Computed values

Zr₃Mo₄ [I4/mmm, #139]; DFT-r2SCAN; optical reflectivity R at 450 nm 58 %; optical reflectivity R at 550 nm 60 %; optical reflectivity R at 633 nm 62 %; optical reflectivity R at 650 nm 61 %
LaRh₃Sb [Cmcm, #63]; DFT-r2SCAN; optical reflectivity R at 450 nm 53 %; optical reflectivity R at 550 nm 52 %; optical reflectivity R at 633 nm 53 %; optical reflectivity R at 650 nm 53 %
BaPd₂Si [Cmcm, #63]; DFT-r2SCAN; optical reflectivity R at 450 nm 43 %; optical reflectivity R at 550 nm 46 %; optical reflectivity R at 633 nm 49 %; optical reflectivity R at 650 nm 50 %
Nb₄CuGaC₂ [P6̄m2, #187]; DFT-r2SCAN; optical reflectivity R at 450 nm 49 %; optical reflectivity R at 550 nm 48 %; optical reflectivity R at 633 nm 48 %; optical reflectivity R at 650 nm 49 %
Ti₃RhGa₂ [P4/mmm, #123]; DFT-r2SCAN; optical reflectivity R at 450 nm 50 %; optical reflectivity R at 550 nm 51 %; optical reflectivity R at 633 nm 54 %; optical reflectivity R at 650 nm 55 %
Hf [Cmcm, #63]; DFT-r2SCAN; optical reflectivity R at 450 nm 52 %; optical reflectivity R at 550 nm 57 %; optical reflectivity R at 633 nm 56 %; optical reflectivity R at 650 nm 56 %
RhPt8Al2 [C2/m]; DFT-r2SCAN; optical reflectivity R at 450 nm 62 %; optical reflectivity R at 550 nm 66 %; optical reflectivity R at 633 nm 69 %; optical reflectivity R at 650 nm 70 %
Mg₄RhGa [C2/c, #15]; DFT-r2SCAN; optical reflectivity R at 450 nm 66 %; optical reflectivity R at 550 nm 71 %; optical reflectivity R at 633 nm 72 %; optical reflectivity R at 650 nm 72 %
LaZrAsO [P4/nmm]; DFT-r2SCAN; optical reflectivity R at 450 nm 34 %; optical reflectivity R at 550 nm 30 %; optical reflectivity R at 633 nm 28 %; optical reflectivity R at 650 nm 27 %
Y₂RuRhAl [Imm2, #44]; DFT-r2SCAN; optical reflectivity R at 450 nm 51 %; optical reflectivity R at 550 nm 47 %; optical reflectivity R at 633 nm 50 %; optical reflectivity R at 650 nm 51 %
Mo₂Co [I4/mcm, #140]; DFT-r2SCAN; optical reflectivity R at 450 nm 59 %; optical reflectivity R at 550 nm 60 %; optical reflectivity R at 633 nm 62 %; optical reflectivity R at 650 nm 62 %
Rh3PtSn4 [Pm]; DFT-r2SCAN; optical reflectivity R at 450 nm 48 %; optical reflectivity R at 550 nm 54 %; optical reflectivity R at 633 nm 57 %; optical reflectivity R at 650 nm 57 %
Cs₃Ag₂ZnF₉ [P4/mmm, #123]; DFT-r2SCAN; optical reflectivity R at 450 nm 1 %; optical reflectivity R at 550 nm 3 %; optical reflectivity R at 633 nm 24 %; optical reflectivity R at 650 nm 33 %
Ba₃PdCu [P2₁/m, #11]; DFT-r2SCAN; optical reflectivity R at 450 nm 38 %; optical reflectivity R at 550 nm 48 %; optical reflectivity R at 633 nm 52 %; optical reflectivity R at 650 nm 52 %
Dy₂NiAs₂ [P6₃/mmc, #194]; DFT-r2SCAN; optical reflectivity R at 450 nm 37 %; optical reflectivity R at 550 nm 41 %; optical reflectivity R at 633 nm 42 %; optical reflectivity R at 650 nm 41 %
ScHfAu [C2/m, #12]; DFT-r2SCAN; optical reflectivity R at 450 nm 49 %; optical reflectivity R at 550 nm 51 %; optical reflectivity R at 633 nm 54 %; optical reflectivity R at 650 nm 54 %
CaAg₂Al₅ [Immm, #71]; DFT-r2SCAN; optical reflectivity R at 450 nm 68 %; optical reflectivity R at 550 nm 64 %; optical reflectivity R at 633 nm 61 %; optical reflectivity R at 650 nm 61 %
Ca2Ir4GeAs3 [P-4m2]; DFT-r2SCAN; optical reflectivity R at 450 nm 40 %; optical reflectivity R at 550 nm 51 %; optical reflectivity R at 633 nm 52 %; optical reflectivity R at 650 nm 52 %
Y₂Ni₂Zn [Immm, #71]; DFT-r2SCAN; optical reflectivity R at 450 nm 56 %; optical reflectivity R at 550 nm 55 %; optical reflectivity R at 633 nm 54 %; optical reflectivity R at 650 nm 55 %
ScTi₄Pt₅ [P4/mmm, #123]; DFT-r2SCAN; optical reflectivity R at 450 nm 47 %; optical reflectivity R at 550 nm 54 %; optical reflectivity R at 633 nm 59 %; optical reflectivity R at 650 nm 60 %
SrY₃Al₈ [P3m1, #156]; DFT-r2SCAN; optical reflectivity R at 450 nm 55 %; optical reflectivity R at 550 nm 56 %; optical reflectivity R at 633 nm 57 %; optical reflectivity R at 650 nm 56 %
CaMg3Rh [P21/m]; DFT-r2SCAN; optical reflectivity R at 450 nm 62 %; optical reflectivity R at 550 nm 63 %; optical reflectivity R at 633 nm 70 %; optical reflectivity R at 650 nm 71 %
ZrMoMn₄ [F4̄3m, #216]; DFT-r2SCAN; optical reflectivity R at 450 nm 56 %; optical reflectivity R at 550 nm 55 %; optical reflectivity R at 633 nm 56 %; optical reflectivity R at 650 nm 57 %
Ca2PdGa3 [Fmmm]; DFT-r2SCAN; optical reflectivity R at 450 nm 53 %; optical reflectivity R at 550 nm 55 %; optical reflectivity R at 633 nm 52 %; optical reflectivity R at 650 nm 55 %